Formula  Theory  Remark  Highest optical phonon frequency at Γ [cm⁻¹]
cubic perovskite potassium bismuthate  PBE  without LO-TO splitting  499